With r2SCAN+rVV10, we obtain for GdCl2 (gadolinium(II) chloride) in P-3m1, trigonal a formation enthalpy of -2.4 eV per atom.
With r²SCAN, we obtain for ordered Sr0.5Ca0.5FeO3 in Pmn21, orthorhombic a formation enthalpy of -2.3 eV per atom.
With r2SCAN+rVV10, we obtain for CsCaCl3 (caesium calcium chloride) in P63/mmc, hexagonal a formation enthalpy of -2.7 eV per atom.
With rev-vdW-DF2, we obtain for LiSbS2 in C2/c, monoclinic a formation enthalpy of -0.7 eV per atom.